Computed values

BaSnN2 (space group I-42d) | r2SCAN | energy of formation: -0.44 eV per atom
Mg3CdO4 (space group P3m1), on the lattice of Mg3ZnO4 | r2SCAN | mean distance to the nearest neighbour: 1.931 Å | mean distance from the Cd site to its 4 nearest neighbours: 2.118 Å
Ta5MoPt2 (space group P-4m2) | r2SCAN | energy of formation: -0.41 eV per atom
D019 Fe3Ga (space group P63/mmc) | PBEsol | lowest optical phonon at the zone centre (negative if imaginary): 139.2 cm⁻¹
ScInN2 (space group Pmmn) | PET-OMAD-S (machine-learned potential) | shear modulus (Hill average): 106.3 GPa | Young's modulus (Hill average): 265.8 GPa | Poisson's ratio (Hill average): 0.250 | longitudinal speed of sound in a polycrystal: 6.963 km/s | transverse speed of sound in a polycrystal: 4.020 km/s | elastic Debye temperature: 582.8 K
BaMgAg2Te2F2 (space group #99) | r2SCAN | mean electron mass: 0.14 electron masses
L12 NbRh3, -3% (111) biaxial strain, out-of-plane dimension fixed | PBEsol (remark: without LO-TO splitting) | top optical phonon: 276 cm⁻¹
hexagonal Ga2S3 (space group P61), +1% biaxial strain in the (11-20) plane | PBEsol | calculated band gap: 1.70 eV [lab value: unstrained Ga2S3 (Cc): band gap = 3.2 eV]
MgCdZn4Se4STe (space group P1) | r2SCAN | mean electron mass: 0.15 electron masses
ordered Sn0.6Si0.3Ge0.1 (space group #160) | PBE0 | calculated smallest direct gap: 0.770 eV
BeHgZn3S5 (space group R3m) | PET-OMat-S+D3(BJ) (machine-learned potential) | energy of formation: -0.72 eV per atom
bismuth thiobromide (space group #11), (100) in-plane biaxial strain of -0.8% | rVV10 | energy relative to the unstrained cell: 0.503 meV/atom | mean in-plane stress, positive in tension: -0.338 GPa
Cd4Zn2Al (space group I4/mmm) | HISS+SOC | density of states within about 0.2 eV of the Fermi level: 0.327 states/eV per atom
NaCuS (space group #194) | PBEsol (remark: without LO-TO splitting) | top optical phonon: 283 cm⁻¹
ordered Mg0.5Cd0.25Zn0.25Se (space group #38) | PET-OMAD-S+D3(BJ) (machine-learned potential) | shear modulus (Hill average): 15.22 GPa | Young's modulus (Hill average): 41.75 GPa | Poisson's ratio (Hill average): 0.372 | longitudinal speed of sound in a polycrystal: 4.054 km/s | transverse speed of sound in a polycrystal: 1.832 km/s | elastic Debye temperature: 210.8 K
ZrS (space group P4/nmm), +1% biaxial strain in the (001) plane | HSE06 | density of states within about 0.2 eV of the Fermi level: 0.534 states/eV per atom | energy relative to the unstrained cell: 2.163 meV/atom | mean in-plane stress, positive in tension: 1.073 GPa